formula & symmetry & system & functional & result \\
\hline
FeB-type HfSi & - & dilute Sb dopant & r2SCAN meta-GGA & Sb solution energy E_sol 1.12 eV; solution energy of Sb referenced to its chemical potential at saturation 1.58 eV; Sb-induced volume change per dopant atom 10.7 Å^3; solution enthalpy difference (at saturation minus from the element) 0.46 eV \\
FeCo6 & C2/m, monoclinic & dilute Sb dopant & r2SCAN meta-GGA & Sb solution energy E_sol 1.23 eV; solution energy of Sb referenced to its chemical potential at saturation 1.42 eV; Sb-induced volume change per dopant atom 8.5 Å^3 \\
Cu3Al & Pmmn, orthorhombic & dilute Sb dopant & r2SCAN meta-GGA & Sb solution energy E_sol 0.79 eV; solution energy of Sb referenced to its chemical potential at saturation 0.79 eV; Sb-induced volume change per dopant atom 9.3 Å^3; Sb–vacancy binding energy 0.40 eV \\
MoPt3Si4 & Pnma, orthorhombic & dilute Sb dopant & r2SCAN meta-GGA & Sb solution energy E_sol 1.08 eV; solution energy of Sb referenced to its chemical potential at saturation 1.42 eV; Sb-induced volume change per dopant atom 9.9 Å^3; solution enthalpy difference (at saturation minus from the element) 0.34 eV \\